First-principles data

formula & symmetry & theory & remark & result \\
\hline
ordered MgAgGaSe0.5S2.5 & P1, triclinic & PET-OMat-S (machine-learned potential) & - & G_VRH 18.82 GPa; polycrystalline Young's modulus (Hill) 50.62 GPa; highest phonon frequency at q = 0 for the cell used in the calculation 371.3 cm^-1; mixing energy relative to MgAgGaSe3 and MgAgGaS3 in the Cm structure -5.049 meV per atom; polycrystalline Poisson's ratio ν (Hill average) 0.345; longitudinal acoustic velocity (polycrystalline average) 4.541 km s⁻¹ \\
AgBa2TlI6 & R3, rhombohedral & PET-MAD-S 1.6 (machine-learned potential) & - & G_VRH 3.75 GPa; polycrystalline Young's modulus (Hill) 10.47 GPa; elastic stiffness constant C11 21.09 GPa; elastic stiffness constant C12 15.47 GPa; elastic stiffness constant C13 14.93 GPa; elastic stiffness constant C33 20.10 GPa \\
ordered HgS0.125Se0.875 & P3m1, trigonal & PET-OMAD-S (machine-learned potential) & - & G_VRH 12.94 GPa; polycrystalline Young's modulus (Hill) 35.75 GPa; elastic stiffness constant C11 67.83 GPa; elastic stiffness constant C12 44.94 GPa; elastic stiffness constant C13 36.74 GPa; elastic stiffness constant C33 80.61 GPa \\
ordered LaI2.5Br0.5 & Amm2, orthorhombic & SevenNet-l3i5+D3(BJ) (machine-learned potential) & - & G_VRH 10.64 GPa; polycrystalline Young's modulus (Hill) 26.84 GPa; highest phonon frequency at q = 0 for the cell used in the calculation 139.1 cm^-1; mixing energy relative to LaI3 and LaBr3 in the Cmcm structure 6.098 meV per atom; polycrystalline Poisson's ratio ν (Hill average) 0.261 \\
In2NbVO8 & P2, monoclinic & PET-OMAD-S (machine-learned potential) & - & G_VRH 53.33 GPa; polycrystalline Young's modulus (Hill) 144.5 GPa; highest phonon frequency at q = 0 for the cell used in the calculation 790.8 cm^-1; polycrystalline Poisson's ratio ν (Hill average) 0.354; longitudinal acoustic velocity (polycrystalline average) 6.269 km s⁻¹; polycrystalline transverse sound velocity 2.977 km s⁻¹ \\
Cu2TiSe3 & C2/m, monoclinic & GGA-PBEsol & - & G_VRH 29.67 GPa; polycrystalline Young's modulus (Hill) 76.15 GPa; polycrystalline Poisson's ratio ν (Hill average) 0.283; longitudinal acoustic velocity (polycrystalline average) 4.010 km s⁻¹; polycrystalline transverse sound velocity 2.205 km s⁻¹; θ_D^el 275.8 K \\
ordered ZnS0.8Se0.2 & R3m, rhombohedral & Stillinger-Weber (force field) & - & G_VRH 27.08 GPa; polycrystalline Young's modulus (Hill) 73.25 GPa; elastic stiffness constant C11 118.3 GPa; elastic stiffness constant C12 63.19 GPa; elastic stiffness constant C13 63.30 GPa; elastic stiffness constant C33 129.8 GPa \\
In3Tl3AlAs7 & R3m & MACE-MPA-0 (machine-learned potential) & - & G_VRH 16.17 GPa; polycrystalline Young's modulus (Hill) 43.73 GPa; elastic stiffness constant C11 77.71 GPa; elastic stiffness constant C12 38.85 GPa; elastic stiffness constant C13 32.73 GPa; elastic stiffness constant C33 79.47 GPa \\
TaW2N3 & R32, rhombohedral & PET-OMat-S (machine-learned potential) & - & G_VRH 163.9 GPa; polycrystalline Young's modulus (Hill) 424.3 GPa; elastic stiffness constant C11 600.5 GPa; elastic stiffness constant C12 203.7 GPa; elastic stiffness constant C13 231.4 GPa; elastic stiffness constant C33 564.7 GPa \\
InAl5As4P2 & P3m1, trigonal & PET-OMAD-S (machine-learned potential) & - & G_VRH 34.92 GPa; polycrystalline Young's modulus (Hill) 89.91 GPa; elastic stiffness constant C11 121.1 GPa; elastic stiffness constant C12 52.94 GPa; elastic stiffness constant C13 36.09 GPa; elastic stiffness constant C33 141.7 GPa \\
Pd2Ag2Zn & I4/mmm, tetragonal & PET-OMat-S (machine-learned potential) & - & G_VRH 40.62 GPa; polycrystalline Young's modulus (Hill) 109.0 GPa; elastic stiffness constant C11 159.8 GPa; elastic stiffness constant C12 80.87 GPa; elastic stiffness constant C13 103.9 GPa; elastic stiffness constant C33 137.6 GPa \\
Ba2Sb & Fm-3m & PET-OMAD-S (machine-learned potential) & - & G_VRH 10.20 GPa; polycrystalline Young's modulus (Hill) 27.16 GPa; elastic stiffness constant C11 40.43 GPa; elastic stiffness constant C12 20.00 GPa; elastic stiffness constant C44 10.19 GPa; polycrystalline Poisson's ratio ν (Hill average) 0.331 \\
Pb2Ag2SeTeF2 & P4mm, tetragonal & GGA-PBEsol & - & G_VRH 22.96 GPa; polycrystalline Young's modulus (Hill) 61.35 GPa; elastic stiffness constant C11 100.6 GPa; elastic stiffness constant C12 49.46 GPa; elastic stiffness constant C13 50.90 GPa \\
ordered Bi2Te2Se0.5S0.5 & P2/m, monoclinic & GFN1-xTB (tight binding) & doubtful: it relaxed to a cell whose proportions differ from the given one's by over 8% & G_VRH 15.46 GPa; polycrystalline Young's modulus (Hill) 42.69 GPa; highest phonon frequency at q = 0 for the cell used in the calculation 263.0 cm^-1; polycrystalline Poisson's ratio ν (Hill average) 0.381 \\
MgTaPt2 & P4/mmm, tetragonal & PET-OMAD-S (machine-learned potential) & - & G_VRH 80.83 GPa; polycrystalline Young's modulus (Hill) 208.3 GPa; elastic stiffness constant C11 262.5 GPa; elastic stiffness constant C12 107.3 GPa; elastic stiffness constant C13 124.6 GPa; elastic stiffness constant C33 238.0 GPa \\
ordered Si0.5Sn0.5O2 & P21/c, monoclinic & r²SCAN & - & G_VRH 142.8 GPa; polycrystalline Young's modulus (Hill) 358.3 GPa; polycrystalline Poisson's ratio ν (Hill average) 0.254; longitudinal acoustic velocity (polycrystalline average) 8.527 km s⁻¹; polycrystalline transverse sound velocity 4.896 km s⁻¹ \\
Ga7P2As3Sb2 & R3m, rhombohedral & PET-MAD-S 1.6 (machine-learned potential) & - & G_VRH 39.19 GPa; polycrystalline Young's modulus (Hill) 97.09 GPa; elastic stiffness constant C11 118.1 GPa; elastic stiffness constant C12 36.09 GPa; elastic stiffness constant C13 28.76 GPa; elastic stiffness constant C33 134.5 GPa \\
CaSn3Se4 & Pm-3m, cubic & PET-OMAD-S (machine-learned potential) & - & G_VRH 23.99 GPa; polycrystalline Young's modulus (Hill) 62.64 GPa; highest phonon frequency at q = 0 for the cell used in the calculation 174.3 cm^-1; mixing energy relative to SnSe and CaSe in the Fm-3m structure -0.199 meV per atom; polycrystalline Poisson's ratio ν (Hill average) 0.305; longitudinal acoustic velocity (polycrystalline average) 3.894 km s⁻¹ \\
InO & I4/mmm, tetragonal & GGA-PBEsol & - & G_VRH 24.03 GPa; polycrystalline Young's modulus (Hill) 66.33 GPa; elastic stiffness constant C11 111.5 GPa; elastic stiffness constant C12 104.4 GPa; elastic stiffness constant C13 56.87 GPa \\
Rb2NaZnF6 & Fm-3m, cubic & r²SCAN & - & G_VRH 24.11 GPa; polycrystalline Young's modulus (Hill) 61.89 GPa; polycrystalline Poisson's ratio ν (Hill average) 0.283; longitudinal acoustic velocity (polycrystalline average) 4.377 km s⁻¹; polycrystalline transverse sound velocity 2.406 km s⁻¹; θ_D^el 324.6 K \\
Cs2KLa3TeSe5 & Cm & PET-MAD-S 1.6 (machine-learned potential) & - & G_VRH 19.83 GPa; polycrystalline Young's modulus (Hill) 49.43 GPa; highest phonon frequency at q = 0 for the cell used in the calculation 156.5 cm^-1; mixing energy relative to Cs2KLa3Te6 and Cs2KLa3Se6 in the C2/m structure 2.924 meV per atom; polycrystalline Poisson's ratio ν (Hill average) 0.246; longitudinal acoustic velocity (polycrystalline average) 3.517 km s⁻¹ \\
Sr6SnO8 & Fm-3m, cubic & PET-OMAD-S (machine-learned potential) & - & G_VRH 51.80 GPa; polycrystalline Young's modulus (Hill) 130.2 GPa; elastic stiffness constant C11 166.8 GPa; elastic stiffness constant C12 50.26 GPa; elastic stiffness constant C44 47.89 GPa; polycrystalline Poisson's ratio ν (Hill average) 0.257 \\
Cd4Al2PNO4 & Cm, monoclinic & MACE-MPA-0 (machine-learned potential) & - & G_VRH 28.26 GPa; polycrystalline Young's modulus (Hill) 77.77 GPa; highest phonon frequency at q = 0 for the cell used in the calculation 702.9 cm^-1; mixing energy relative to Cd2AlNO2 and Cd2AlPO2 in the Cmc21 structure 18.46 meV per atom; polycrystalline Poisson's ratio ν (Hill average) 0.376; longitudinal acoustic velocity (polycrystalline average) 5.129 km s⁻¹ \\
TiSiO4 & I-4, tetragonal & SevenNet-l3i5 (machine-learned potential) & - & G_VRH 24.25 GPa; polycrystalline Young's modulus (Hill) 67.49 GPa; elastic stiffness constant C11 141.3 GPa; elastic stiffness constant C12 76.73 GPa; elastic stiffness constant C13 93.31 GPa; elastic stiffness constant C33 125.0 GPa \\